[PBEsol] RbMg4P2As (space group P4/mmm), uniaxial strain ∥ [100]: +3.6%, transverse dimensions constant: energy relative to the unstrained structure = 8.114 meV per atom, uniaxial stress (tension positive) = 2.879 GPa
[optB88-vdW] ZnTe (zinc telluride) (space group F-43m), shear strain of +3% between the [001] and [110] directions: energy relative to the unstrained structure = 2.152 meV per atom, τ = 0.748 GPa
[PBEsol] MgCdZn2S4 (space group Cm), ε_biax = +2.4% in the (001) plane, all other strains zero: energy relative to the unstrained structure = 10.95 meV per atom, mean biaxial stress (tension positive) = 3.268 GPa
[r2SCAN] Ba4SiGeS4Se4 (space group Pm), uniaxially strained by -0.75% along [010]: energy relative to the unstrained structure = 0.295 meV per atom, uniaxial stress (tension positive) = -0.432 GPa
[r2SCAN+rVV10] Cd3GeI8 (space group R-3m), ε_biax = +1% in the (0001) plane, all other strains zero: energy relative to the unstrained structure = 1.287 meV per atom, mean biaxial stress (tension positive) = 0.561 GPa
[WC] Mg2CdZnTe4 (space group P-4m2), +3% biaxial strain in the (110) plane: energy relative to the unstrained structure = 6.853 meV per atom, mean biaxial stress (tension positive) = 1.085 GPa
[LDA] WOCl4 (tungsten tetrachloride oxide) (space group I4), biaxially strained by +0.5% in the (001) plane: energy relative to the unstrained structure = 0.143 meV per atom, mean biaxial stress (tension positive) = 0.240 GPa
[CHGNet 0.3.0 (machine-learned potential)] MgSe (magnesium selenide) (space group P42/mnm), biaxially strained by +0.8% in the (100) plane: energy relative to the unstrained structure = -2.893 meV per atom, mean biaxial stress (tension positive) = 0.294 GPa
[PBEsol] Mg2Sn2Se3Te (space group Cm), biaxially strained by -1% in the (100) plane: energy relative to the unstrained structure = 1.162 meV per atom, mean biaxial stress (tension positive) = -0.762 GPa
[PBEsol] Al2Ga2SbAs3 (space group Pmm2), biaxially strained by -0.75% in the (001) plane: energy relative to the unstrained structure = 0.883 meV per atom, mean biaxial stress (tension positive) = -0.786 GPa
[r2SCAN-L] Al5P3As2 (space group R3m), biaxially strained by +1.2% in the (0001) plane: energy relative to the unstrained structure = 3.606 meV per atom, mean biaxial stress (tension positive) = 2.194 GPa
[r2SCAN+D3(BJ)] MgSnBr6 (space group R-3), biaxially strained by -1.5% in the (0001) plane: energy relative to the unstrained structure = 2.059 meV per atom, mean biaxial stress (tension positive) = -0.817 GPa
[PET-MAD-S 1.6 (machine-learned potential)] chalcopyrite CuInS2 (space group I-42d), -1% biaxial strain in the (100) plane: energy relative to the unstrained structure = 0.677 meV per atom, mean biaxial stress (tension positive) = -0.568 GPa
[AM05] Mg2AgGaTe4 (space group I-42m), uniaxially strained by +3% along [001]: energy relative to the unstrained structure = 2.913 meV per atom, uniaxial stress (tension positive) = 0.795 GPa
[TM] bronze-phase titanium(IV) oxide, uniaxially strained by +0.5% along [010]: energy relative to the unstrained structure = 0.171 meV per atom, uniaxial stress (tension positive) = 1.210 GPa
[PET-OMat-S (machine-learned potential)] Mn3Si (trimanganese silicide) (space group Fm-3m), uniaxially strained by -1.2% along [001]: energy relative to the unstrained structure = 1.301 meV per atom, uniaxial stress (tension positive) = -3.095 GPa
[PET-OMat-S (machine-learned potential)] KHI2 (space group I4/mcm), biaxially strained by +1.5% in the (001) plane: energy relative to the unstrained structure = 1.315 meV per atom, mean biaxial stress (tension positive) = 0.366 GPa
[LAK] TiPd2 (space group I4/mmm), uniaxially strained by +3% along [100] (remark: doubtful): energy relative to the unstrained structure = -3.300 meV per atom
[MACE-MPA-0 (machine-learned potential)] InGaZnO4 (indium gallium zinc oxide) (space group R3m), biaxially strained by -1% in the (11-20) plane: energy relative to the unstrained structure = 1.658 meV per atom, mean biaxial stress (tension positive) = -2.161 GPa
[PET-OMat-S (machine-learned potential)] Ga2PSb (space group P3m1), uniaxially strained by -1% along [1-100]: energy relative to the unstrained structure = 0.590 meV per atom, uniaxial stress (tension positive) = -0.774 GPa
[OFR2] AlB2P3 (space group P3m1), uniaxially strained by -0.75% along [0001]: energy relative to the unstrained structure = 0.831 meV per atom, uniaxial stress (tension positive) = -2.299 GPa
[PBEsol] MgS2 (space group Pa-3), -1% biaxial strain in the (001) plane: energy relative to the unstrained structure = 1.705 meV per atom, mean biaxial stress (tension positive) = -1.447 GPa
[r2SCAN] BaCaAs2 (space group P-6m2), uniaxial strain ∥ [1-100]: +2%, transverse dimensions constant: energy relative to the unstrained structure = 2.926 meV per atom, uniaxial stress (tension positive) = 1.475 GPa
[PBEsol] Mg3Te2S (space group Cc), +1.5% biaxial strain in the (001) plane, other dimensions held: energy relative to the unstrained structure = 3.904 meV per atom, mean biaxial stress (tension positive) = 1.385 GPa
[r2SCAN] In2Ga2BAs5 (space group I-4m2), +3% uniaxial strain along [110]: energy relative to the unstrained structure = 4.949 meV per atom, uniaxial stress (tension positive) = 2.359 GPa
[MACE-MPA-0 (machine-learned potential)] Sc2S3 (discandium trisulfide) (space group R-3c), biaxially strained by +0.8% in the (11-20) plane: energy relative to the unstrained structure = 1.040 meV per atom, mean biaxial stress (tension positive) = 0.971 GPa
[LDA] InGaSTe (space group P-3m1), biaxially strained by -0.5% in the (0001) plane: energy relative to the unstrained structure = 0.337 meV per atom, mean biaxial stress (tension positive) = -0.414 GPa
[rSCAN] Mg2Si (dimagnesium silicide) (space group Fm-3m), biaxially strained by +3% in the (110) plane: energy relative to the unstrained structure = 15.60 meV per atom, mean biaxial stress (tension positive) = 3.744 GPa
[r2SCAN] Si4GeSn3 (space group R3m), +2% biaxial strain in the (0001) plane (remark: doubtful): energy relative to the unstrained structure = 7.784 meV per atom
[LDA] Ba2HFI2 (space group P-4m2), uniaxially strained by +1.6% along [110]: energy relative to the unstrained structure = 1.131 meV per atom, uniaxial stress (tension positive) = 0.922 GPa
[PBEsol] K2ScSbTe3S (space group Pm), -1.2% uniaxial strain along [001]: energy relative to the unstrained structure = 0.582 meV per atom, uniaxial stress (tension positive) = -0.503 GPa
[SevenNet-l3i5 (machine-learned potential)] Na2PbCdCl6 (space group R3), uniaxial strain ∥ [1-100]: +1.5%, transverse dimensions constant: energy relative to the unstrained structure = 0.640 meV per atom, uniaxial stress (tension positive) = 0.485 GPa